First-principles data

formula; symmetry; case; method; calculated band gap [eV]
Pd4AuIn; C2/m; (100) surface, 8.4 Å film; HSE06; 0.00